First-principles data

At the PBEsol level, 6H-SiC [P6_3mc, no. 186] (under biaxial strain of +2% in the (0001) plane, other dimensions fixed) shows a theoretical band gap of 1.82 eV. When unstrained SiC (6H, P63mc) is measured, the band gap is 2.86 eV (300 K).